Calculated properties

crystal	system	theory	remark	result
(0001) face of alpha-quartz SiO$_2$ bearing 9.7 geminal silanols per square nanometer	etch step (*O)2SiF2 + HCl(g) + H2O(g) → (*O)SiClF2 + *OH + H2O(g) (HCl breaking the Si-O back bond, with H2O as the proton's relay), 1.44 nm² surface cell	HSE06-D3(BJ)//r2SCAN+rVV10 with a ωB97M-V cluster correction	r2SCAN+rVV10 missed its lab check on barriers; a higher saddle may lie on the way; the saddle covers only a later part of the step; the saddle covers only part of the step	transition-state energy relative to the adsorbed products 0.52 eV
amorphous indium gallium zinc oxide with an atomic ratio of In:Ga:Zn = 3:1:2	O atom (bonded to 2 In and 2 Zn at 1.89 to 2.40 Å), no defects, quench #7	r2SCAN with semicore states	such values missed their lab check; a learned potential made the glass	¹⁷O NMR quadrupolar coupling parameter C_Q -2.35 MHz
Mg/Nb-substituted SrTiO$_3$ in the perovskite structure (1 Ti-site Mg and 2 Ti-site Nb per 4 f.u.)	lowest-energy configuration found, zero stress, space group P1, pseudocubic axes with a ≤ b ≤ c	r2SCAN+rVV10	not checked against measurements; functionals disagree on how polar it is; omits the quantum motion that keeps real SrTiO3 non-polar; includes local shifts around the defects	average polar displacement of Ti along a 0.023 Å; average polar shift of Ti in the b direction 0.071 Å; average c-axis polar displacement of titanium atoms 0.081 Å
monolayer MoS2	etch step Cl2(g) → Cl (held as an anion, near the surface but with no covalent bond to it) + Cl (on 1 S) (Cl2 breaking its Cl-Cl bond), 1.40 nm² surface cell	HSE06-D3(BJ)//r2SCAN+rVV10	not checked against measurements; a lower path may exist	E(TS) − E(adsorbed state) 1.53 eV; transition-state energy vs. reactants at infinite separation 1.23 eV; backward reaction barrier 0.24 eV; maximum energy climb along the reaction path, from any state to a later one 1.53 eV